Computed values

1. slab model of the orthorhombic Pca21 ZrO2 (011) surface (free-standing, 6 cation layers), polar axis [001], no adsorbates: one-shot HSE06 on r2SCAN+rVV10 orbitals and geometries (remark: this method missed its lab check; it may have no barrier to the lower form; only metastable; the k-mesh can miss a band edge) ionization energy from the bulk VBM at the positive polar surface 6.70 eV, E_vac − E_VBM(bulk) at the negative polar surface 7.76 eV